Calculated properties

When monoclinic W₂Mo₂BP in P2₁ (+1.5% [100] uniaxial strain) is calculated with optB86b-vdW, the calculated band gap is 0.0 eV.
Experimentally, CaTiO3 (Pnma) has a band gap of 3.4 eV. We ran GW (G0W0@PBE) on tetragonal CaTiO₃ in P4mm and found that its calculated band gap is 4.0 eV.
We ran DFT-LDA on orthorhombic AgCuMn₂As₂ in Pmm2 and found that its calculated band gap is 0.0 eV.
When monoclinic MgCd₂ZnTe₄ in Cm is calculated with GLLB-SC, the calculated band gap is 1.9 eV.
Experiment gives unstrained LiBiO3 (Pccn) an optical gap of 1.7 eV (diffuse reflectance). When rhombohedral LiBiO₃ in R3̄ (cell parameters taken from LiNbO₃) is calculated with PBE0@PBE, the calculated band gap is 3.5 eV.
When a sheet of WSe2 (on the lattice of PtSe2) is calculated with HSE03, the calculated band gap is 0.0 eV.
We ran GGA-PBEsol on tetragonal CuAuRe₂O₈ in I4̄ and found that its calculated band gap is 0.8 eV.
We ran HSE on monoclinic YGaAlN₃ in Cc and found that its calculated band gap is 3.6 eV.
When trigonal GaAlPSb in P3m1 is calculated with GGA-PBEsol, the calculated band gap is 0.0 eV.
When trigonal Mo₄SSe₇ in P3m1 ((0001) biaxial strain, ε∥ = +1%, ε⊥ = 0) is calculated with HSE06@PBE, the calculated band gap is 1.0 eV.
When trigonal Ge₇C in P3m1 (sheared by +3% between the [0001] and [11̄00] axes) is calculated with GGA-PBEsol, the calculated band gap is 0.0 eV.
We ran DFT-LDA on monoclinic Ti₂NbN₃ in C2/m (biaxially strained by -3% in the (001) plane) and found that its calculated band gap is 0.0 eV.
We ran revPBE+D3(BJ) on monoclinic LiAgGeS₃ in P2₁ (biaxially strained by +2% in the (001) plane) and found that its calculated band gap is 1.5 eV.
When triclinic HfZr₃O₈ in P1 (biaxially strained by -4.5% in the (001) plane) is calculated with HSE06@PBE, the calculated band gap is 6.0 eV.
We ran PBEsol0 on Si3Ge2Sn in P3m1 (+2.4% biaxial strain in the (0001) plane) and found that its calculated band gap is 1.0 eV.
Experiment gives BiCuSeO (P4/nmm) a band gap of 0.8 eV (ZrSiCuAs type, approximate). We ran r²SCAN on BiCuSeO in P4/nmm and found that its calculated band gap is 0.6 eV.
We ran revPBE on GeSi5 in P3m1 and found that its calculated band gap is 0.6 eV.
When monoclinic BiSbTe₃ in P2₁/m (biaxially strained by -1% in the (001) plane) is calculated with PBE+D3(BJ), the calculated band gap is 0.2 eV.
When Sr2ZrTiO6 in P4/mmm is calculated with r²SCAN, the calculated band gap is 2.8 eV.
As measured, BaZrO3 (cubic perovskite, Pm-3m) at ambient pressure has a band gap of 5.3 eV. We ran GGA-PBE on cubic BaZrO₃ (external pressure of 5 GPa) and found that its calculated band gap is 3.2 eV.
We ran DFT-LDA on tetragonal Pb₂SnTiO₆ in P4/mmm and found that its calculated band gap is 1.7 eV.
We ran r²SCAN+rVV10 on orthorhombic Hf₄W₃ in Imm2 and found that its calculated band gap is 0.0 eV.
When trigonal Hg₃S₂Se in P3m1 is calculated with PBE0 (remark: doubtful: the run may have ended in a false, metastable or unconverged electronic or spin state), the calculated band gap is 0.0 eV.
When AgLiS in Cmcm (+2% biaxial strain in the (010) plane, other dimensions held) is calculated with HSE06@PBE, the calculated band gap is 2.5 eV.
When rhombohedral HgZn₂O₃ in R3 (biaxially strained by +2.4% in the (0001) plane) is calculated with GGA-PBEsol, the calculated band gap is 0.0 eV.
We ran mBJ+SOC on monoclinic In₄GaYN₆ in Cm and found that its calculated band gap is 1.7 eV.
When LuAlO3 in R3m (-3% biaxial strain in the (0001) plane, other dimensions held) is calculated with r²SCAN, the calculated band gap is 4.6 eV.
We ran GGA-PBEsol on monoclinic Sc₂In₂Al₃N₇ in Cm (biaxially strained by -2.25% in the (001) plane) and found that its calculated band gap is 2.3 eV.
We ran PW91 on trigonal Au₃Cu₅Sb₈ in P3̄m1 and found that its calculated band gap is 0.0 eV.
When a sheet of GaTe is calculated with r²SCAN, the calculated band gap is 1.8 eV.
When AsI3 (R-3) at ambient pressure is measured, the band gap is 2.31 eV (90 K, indirect, optical absorption). When rhombohedral AsI₃ in R3̄ (external pressure of 1.5 GPa) is calculated with rev-vdW-DF2, the calculated band gap is 1.8 eV.
When Ga3ScAl2N6 in P31m (+1% biaxial strain in the (0001) plane) is calculated with GW (G0W0@PBE), the calculated band gap is 3.7 eV.